Calculated properties

According to r2SCAN+D4, neutral antisite cadmium on the zinc sublattice (site 1 of 2) in MgCd3Zn2O6 [#8] (24-atom cell, from the pure elements) has an energy of formation of 1.2 eV.

At the r2SCAN+rVV10 level, MgNiSi(0 1 0) [#62] (11.9 Å film) shows a calculated electronic band gap of 0.0 eV.

According to EV93, a substitutional phosphorus impurity at the selenium site (site 3 of 7) in ordered Ga0.625Al0.375Se0.875S0.125 [#156] (14.3% P) has a calculated energy gap between occupied and unoccupied states of 0.000 eV.

According to r2SCAN+rVV10, a substitutional antimony impurity at the tellurium site (site 3 of 4) in TiMo3Te8 [#25] (1 in 16) has an a-axis lattice constant of 3.527 angstrom, a b lattice parameter of 14.14 angstrom, a lattice parameter c of 6.214 angstrom, an average distance from the dopant site to its 3 nearest neighbors of 2.834 angstrom and a relative change in volume per atom of -0.706 %.

According to rev-vdW-DF2, In3GaAl2N6 [#5] has a hole conductivity effective mass (directional harmonic mean) of 0.343 m₀.

At the PET-OMat-S (machine-learned potential) level, ordered SnCd0.75Hg0.25S2 [#164] (remark: doubtful: the cell and its end members may not have kept one structure) shows an excess enthalpy over a mechanical mixture of P-3m1 SnHgS2 and P-3m1 SnCdS2 of 161.7 meV atom⁻¹.

At the PET-OMat-S (machine-learned potential) level, RhZnBi4 [#123] shows a shear modulus (VRH average) of 6.66 GPa, a VRH Young's modulus of 19.22 GPa, an elastic tensor component C11 of 75.48 GPa, an elastic tensor component C12 of 58.39 GPa, an elastic tensor component C13 of 40.45 GPa and an elastic tensor component C33 of 72.73 GPa.

At the LDA level, the (11-20) surface of TlCdInBr6 [P312] (7.0 Å film) shows an ionization potential of 7.2 eV.